## amorphous HfO2 with 6.7 OH per nm², reaction O-H* + HfCp(OMe)3 → O-Hf(OMe)3* + CpH (HfCp(OMe)3 = (cyclopentadienyl)trimethoxohafnium) at a full inhibitor layer of acetic acid (bound by AcOH + OH* → C2H3O2* + H2O; 6.7 per nm²), less one molecule per cell,, 1.19 nm² cell, gas at 10 Pa
transition-state theory on ωB97M-V//r2SCAN+rVV10 results
remark: not checked against measurements; a surface atom is drawn up, over an unknown barrier; an unconfirmed saddle; one patch of a glass that a learned potential made; with estimated vibrations
base-10 logarithm of the unimolecular rate constant from the adsorbed state in s⁻¹ at 250 °C: -9.1

## bare TiN(100), reaction [C7H8N]* + MoCl5 → Cl* + [C7H8N]MoCl4 at a full inhibitor layer of p-toluidine (bound by toluidine → C7H8N* + ½ H2; 5.6 per nm²), 1.78 nm² cell, gas at 10 Pa
transition-state theory on optB88-vdW//r2SCAN+rVV10 results
remark: not checked against measurements; from a constrained structure, not a true saddle; the adsorbed precursor is ionized, so this holds only at about one per cell; with estimated vibrations
base-10 logarithm of the unimolecular rate constant from the adsorbed state in s⁻¹ at 400 °C: -50.3

## native cobalt oxide, modelled as wurtzite CoO(0001) with 5.7 bridging OH/nm², reaction O-H* + Hf(NMe2)4 → O-Hf(NMe2)3* + HNMe2 (Hf(NMe2)4 = tetrakis(dimethylamido)hafnium) at a full inhibitor layer of bis(dimethylamino)dimethylsilane (bound by SiMe2(NMe2)2 + H* → SiC4H12N* + C2H7N; 2.8 per nm²), cell footprint 1.40 nm², gas pressure set to 10 Pa
transition-state theory on HSE06-D3(BJ)//r2SCAN+rVV10 results
remark: not checked against measurements; from a constrained structure, not a true saddle; with estimated vibrations
base-10 logarithm of the unimolecular rate constant from the adsorbed state in s⁻¹ at 250 °C: -46.0

## amorphous SiO2 with 4.1 OH/nm², reaction Ru(tmm)(CO)3 → Ru(tmm)(CO)2* + CO (Ru(tmm)(CO)3 = tricarbonyl(trimethylenemethane)ruthenium) at a full inhibitor layer of phenylphosphonic acid (bound by PhPO3H2 + OH* → PC6H6O3* + H2O; 3.4 per nm²), less one molecule per cell,, cell footprint 1.45 nm², gas pressure set to 10 Pa
transition-state theory on ωB97M-V//r2SCAN+rVV10 results
remark: not checked against measurements; a higher saddle may lie on the way; an upper limit; from a constrained structure, not a true saddle; one patch of a glass that a learned potential made; the constraint may raise the top; the slab has a lower form; with estimated vibrations
base-10 logarithm of the unimolecular rate constant from the adsorbed state in s⁻¹ at 250 °C: -15.2

## bare Ru(0001) slab, reaction Hf(NMe2)4 → Hf(NMe2)3* + NMe2* (Hf(NMe2)4 = tetrakis(dimethylamido)hafnium) at a full inhibitor layer of phenol (bound by phenol → C6H5O* + ½ H2; 2.5 per nm²), less one molecule per cell,, cell footprint 1.57 nm², gas pressure set to 10 Pa
transition-state theory on rev-vdW-DF2//r2SCAN+rVV10 results
remark: not checked against measurements; the inhibitors move aside, over an unknown barrier; with estimated vibrations
base-10 logarithm of the unimolecular rate constant from the adsorbed state in s⁻¹ at 250 °C: 1.1

## bare W(110), reaction [C4H9S]* + Ta(NtBu)(NMe2)3 → NMe2* + [C4H9S]Ta(NtBu)(NMe2)2 (Ta(NtBu)(NMe2)3 = (tert-butylimido)tris(dimethylamido)tantalum) at a full inhibitor layer of butanethiol (bound by BuSH → C4H9S* + ½ H2; 6.1 per nm²), 1.48 nm² cell, gas at 10 Pa
transition-state theory on rev-vdW-DF2//r2SCAN+rVV10 results
remark: not checked against measurements; an inhibitor lifts off the surface, over an unknown barrier; from a constrained structure, not a true saddle; with estimated vibrations
base-10 logarithm of the unimolecular rate constant from the adsorbed state in s⁻¹ at 250 °C: -82.9

## H-terminated Si(110) (one H per top-layer Si atom), reaction Si-H* + GeCl4 → Si-GeCl3* + HCl, cell footprint 1.25 nm², gas pressure set to 10 Pa
transition-state theory on optB88-vdW//r2SCAN+rVV10 results
remark: r2SCAN+rVV10 missed its lab check on sticking probabilities; with estimated vibrations
base-10 logarithm of the unimolecular rate constant from the adsorbed state in s⁻¹ at 250 °C: -8.9

## bare Cu(111), reaction [C12H28NSi]* + HfCl4 → Cl* + [C12H28NSi]HfCl3* at a full inhibitor layer of (dimethylamino)dimethyl(octyl)silane (bound by SiMe2(nOct)(NMe2) → SiC12H28N* + ½ H2; 1.3 per nm²), 1.48 nm² cell, gas at 10 Pa
transition-state theory on rev-vdW-DF2//r2SCAN+rVV10 results
remark: not checked against measurements; with estimated vibrations
base-10 logarithm of the unimolecular rate constant from the adsorbed state in s⁻¹ at 250 °C: 1.6

## clean c-TaN(100), distorted, reaction MoCl5 → MoCl4* + Cl* at a full inhibitor layer of butylphosphonic acid (bound by BuPO3H2 → PC4H10O3* + ½ H2; 5.2 per nm²), cell footprint 1.54 nm², gas pressure set to 10 Pa
transition-state theory on optB88-vdW//r2SCAN+rVV10 results
remark: not checked against measurements; a structure isn't fully relaxed; each molecule is taken to wait as the bound ion; from a constrained structure, not a true saddle; its electronic state is in doubt; the adsorbed precursor is ionized, so this holds only at about one per cell; the ideal slab's distortion is peculiar to this cell; with estimated vibrations
base-10 logarithm of the unimolecular rate constant from the adsorbed state in s⁻¹ at 400 °C: -32.5

## hydroxylated monoclinic ZrO2(-111), with 4.5 bridging OH per nm², reaction [C4H8O]H* + MoCl5 → [C4H8O]MoCl4* + HCl at a full inhibitor layer of butanal (bound by butanal + H* → C4H9O*; 3.0 per nm²), less one molecule per cell,, 1.33 nm² cell, gas at 10 Pa
transition-state theory on optB88-vdW//r2SCAN+rVV10 results
remark: not checked against measurements; other bonds change too; with estimated vibrations
base-10 logarithm of the unimolecular rate constant from the adsorbed state in s⁻¹ at 400 °C: 10.3

## amorphous Al2O3 with 7.2 OH/nm², reaction O-[C8H11O2Si]* + MoCl5 → O-MoCl4* + [C8H11O2Si]Cl at a full inhibitor layer of trimethoxy(phenyl)silane (bound by SiPh(OMe)3 + H* → SiC8H11O2* + CH4O; 1.8 per nm²), less one molecule per cell,, cell footprint 1.11 nm², gas pressure set to 10 Pa
transition-state theory on HSE06-D3(BJ)//r2SCAN+rVV10 results
remark: not checked against measurements; an unconfirmed saddle; one patch of a glass that a learned potential made; the slab has a lower form; with estimated vibrations
base-10 logarithm of the unimolecular rate constant from the adsorbed state in s⁻¹ at 400 °C: 3.0

## Si0.5Ge0.5(100) surface with each dimer's Si bearing OH and its Ge bearing H, on alternate sides of the dimer row, reaction Ru(EtCp)2 → Ru(EtCp)* + EtCp* (with further changes of bonds, opening one of the surface's Si-Ge bonds; Ru(EtCp)2 = bis(ethylcyclopentadienyl)ruthenium), cell footprint 1.22 nm², gas pressure set to 10 Pa
transition-state theory on rev-vdW-DF2//r2SCAN+rVV10 results
remark: this method missed its lab check on sticking probabilities; a higher saddle may lie on the way; one random arrangement of the alloy; with estimated vibrations
base-10 logarithm of the unimolecular rate constant from the adsorbed state in s⁻¹ at 250 °C: -18.8

## bare Mo(110) slab, reaction Mo(CO)6 → Mo(CO)5* + CO* at a full inhibitor layer of ethanethiol (bound by EtSH → C2H5S* + ½ H2; 5.9 per nm²), less one molecule per cell,, cell footprint 1.54 nm², gas pressure set to 10 Pa
transition-state theory on rev-vdW-DF2//r2SCAN+rVV10 results
remark: not checked against measurements; from a constrained structure, not a true saddle; the inhibitors move aside, over an unknown barrier; the top may be a constrained point on the way into the layer; with estimated vibrations
base-10 logarithm of the unimolecular rate constant from the adsorbed state in s⁻¹ at 250 °C: -2.3

## bare Co(0001) slab, reaction Ru(tmm)(CO)3 → Ru(tmm)(CO)2* + CO* (Ru(tmm)(CO)3 = tricarbonyl(trimethylenemethane)ruthenium) at a full inhibitor layer of ethanol (bound by EtOH → C2H5O* + ½ H2; 5.4 per nm²), less one molecule per cell,, cell footprint 1.47 nm², gas pressure set to 10 Pa
transition-state theory on optB88-vdW//r2SCAN+rVV10 results
remark: not checked against measurements; from a constrained structure, not a true saddle; the reference layer relaxed to a lower form; the top may be a constrained point on the way into the layer; with estimated vibrations
base-10 logarithm of the unimolecular rate constant from the adsorbed state in s⁻¹ at 250 °C: 2.3

## H-passivated 4H-SiC(0001) with one H atom per top-layer Si, reaction RuO4 → RuO3(H)* + O(H)* (in which its Ru-O bond parts, with what it took from the surface in brackets), cell footprint 0.98 nm², gas pressure set to 10 Pa
transition-state theory on rev-vdW-DF2//r2SCAN+rVV10 results
remark: this method missed its lab check on sticking probabilities; on the hexagonally stacked one of this polytype's two terraces
base-10 logarithm of the unimolecular rate constant from the adsorbed state in s⁻¹ at 250 °C: 8.2